When melt-quenched amorphous 30.4Al2O3·29.6B2O3·40SiO2 is calculated with DFT-r2SCAN (remark: a learned potential made the glass), the static dielectric constant is 5.22.
We ran DFT-r2SCAN on melt-quenched amorphous 36.1Al2O3·63.9HfO2 (remark: a learned potential made the glass) and found that its static dielectric constant is 12.7.
When melt-quenched amorphous 47.1Al2O3·39.7SrO·13.2SiO2 is calculated with DFT-r2SCAN (remark: a learned potential made the glass), the static dielectric constant is 8.88.
We ran DFT-r2SCAN on melt-quenched amorphous Ge7Te15Se78 (remark: a learned potential made the glass) and found that its static dielectric constant is 11.7.